DFT results

Li-Ta co-doped wurtzite GaN with 16.7% Li and 16.7% Ta on the cation sites, zero external stress, random alloy modelled by one Ga₃₂Li₈Ta₈N₄₈ SQS, no domain walls by PBEsol (remark: the same calculation in r2SCAN+rVV10 missed its lab check; the gap is narrow, which makes responses unsure; functionals disagree widely) → piezoelectric constant d33 9.3 pm/V, piezoelectric constant d33,f of a clamped film (along c) 6.18 pm/V
Hf₀.₅Zr₀.₅O₂:(Y,P) in the polar Pca2₁ phase, on 6.25% and 6.25% of cation sites respectively, fully relaxed (zero stress), one Hf₁₄Zr₁₄Y₂P₂O₆₄ SQS realization, single ferroelectric domain, Voigt axes 1 ∥ long lattice vector and 3 ∥ P counted from fluorite by r2SCAN+rVV10 (remark: not checked against measurements; functionals disagree widely) → piezoelectric constant d33 0.0 pm/V, piezoelectric constant d33,f of a clamped film (along c) -2.30 pm/V
HfO₂:(La,V) in the polar Pca2₁ phase, on 3.12% and 3.12% of cation sites respectively, fully relaxed (zero stress), one Hf₃₀LaVO₆₄ SQS realization, single ferroelectric domain, Voigt axes 1 ∥ long lattice vector and 3 ∥ P counted from fluorite by r2SCAN+rVV10 (remark: not checked against measurements) → piezoelectric constant d33 -2.5 pm/V, piezoelectric constant d31 -7.0 pm/V, piezoelectric constant d32 -1.8 pm/V, piezoelectric constant d15 -5.2 pm/V, piezoelectric constant d24 7.3 pm/V, piezoelectric constant d33,f of a clamped film (along c) -4.71 pm/V
HfO₂:(La,W) in the polar Pca2₁ phase, on 6.25% and 3.12% of cation sites respectively, fully relaxed (zero stress), one Hf₂₉La₂WO₆₄ SQS realization, single ferroelectric domain, Voigt axes 1 ∥ long lattice vector and 3 ∥ P counted from fluorite by LDA (remark: not checked against measurements) → piezoelectric constant d33 -3.1 pm/V, piezoelectric constant d31 -2.3 pm/V, piezoelectric constant d32 -1.5 pm/V, piezoelectric constant d15 -1.8 pm/V, piezoelectric constant d24 8.1 pm/V, piezoelectric constant d33,f of a clamped film (along c) -4.44 pm/V
hexagonal wurtzite Zn₀.₆₇Mg₀.₃₃O having Na on 8.33% of its cation sites and compensating vacancies on 4.17% of its O sites, zero external stress, random alloy modelled by one Zn₂₈Mg₁₆Na₄O₄₆ SQS, no domain walls by PBEsol (remark: the same calculation in r2SCAN+rVV10 missed its lab check) → piezoelectric constant d33 18.0 pm/V, piezoelectric constant d31 -7.5 pm/V, piezoelectric constant d15 -13.8 pm/V, piezoelectric constant d33,f of a clamped film (along c) 9.70 pm/V
polar o-Hf₀.₅Zr₀.₅O₂ co-doped with cation-site Sc (6.25%) and anion-site H (3.12%), fully relaxed (zero stress), one Hf₁₅Zr₁₅Sc₂O₆₂H₂ SQS realization, single ferroelectric domain, Voigt axes 1 ∥ long lattice vector and 3 ∥ P counted from fluorite by PBEsol (remark: not checked against measurements) → piezoelectric constant d33 -1.9 pm/V, piezoelectric constant d31 -2.2 pm/V, piezoelectric constant d32 -2.5 pm/V, piezoelectric constant d15 -2.7 pm/V, piezoelectric constant d24 7.8 pm/V, piezoelectric constant d33,f of a clamped film (along c) -3.47 pm/V
polar o-ZrO₂ co-doped with cation-site La (3.12%) and anion-site H (1.56%), fully relaxed (zero stress), one Zr₃₁LaO₆₃H SQS realization, single ferroelectric domain, Voigt axes 1 ∥ long lattice vector and 3 ∥ P counted from fluorite by LDA (remark: not checked against measurements) → piezoelectric constant d33 -3.6 pm/V, piezoelectric constant d31 -0.8 pm/V, piezoelectric constant d32 -2.8 pm/V, piezoelectric constant d15 -2.0 pm/V, piezoelectric constant d24 8.5 pm/V, piezoelectric constant d33,f of a clamped film (along c) -4.91 pm/V
Hf₀.₅Zr₀.₅O₂ in the polar orthorhombic (Pca2₁) phase with anion-site C (3.12%) and compensating vacancies on 3.12% of the O sites, fully relaxed (zero stress), one Hf₁₆Zr₁₆C₂O₆₀ SQS realization, single ferroelectric domain, Voigt axes 1 ∥ long lattice vector and 3 ∥ P counted from fluorite by r²SCAN (remark: not checked against measurements) → piezoelectric constant d33 -0.4 pm/V, piezoelectric constant d31 -2.3 pm/V, piezoelectric constant d32 -1.8 pm/V, piezoelectric constant d15 -1.1 pm/V, piezoelectric constant d24 10.9 pm/V, piezoelectric constant d33,f of a clamped film (along c) -1.68 pm/V